Cs₂Ga₂TaVO₉ in No. 11 (temperature: 300, mass of: V, mass: 74.9) was studied in Boltzmann equation in PET-MAD, on a structure that the potential relaxed and DFT didn't, with V's mass set to 74.9, where its relative coherence contribution to the lattice thermal conductivity at 300 K (BTE, machine-learned potential, mass of one element modified) equals 30.81 %, its relative contribution of four-phonon processes to the scattering of heat-carrying modes at 300 K, from the Boltzmann transport equation with a machine-learned potential and one element's atomic mass modified equals 18.2 %, its mean free path Λ50 at which the normalized cumulative κ_lat reaches 0.5 (BTE with an ML potential, one element's mass modified, T = 300 K) equals 7.2 nm, its κ_lat(300 K) along the a axis from the BTE with MLIP force constants and mass substitution on one element equals 1.08 W/(m·K), its b-axis lattice thermal conductivity κ_lat at 300 K with mass substitution on one element (machine-learned interatomic potential, phonon BTE) equals 1.32 W/(m·K) and its κ_lat,c (300 K, BTE, ML potential, mass substitution on one element) equals 1.15 W/(m·K).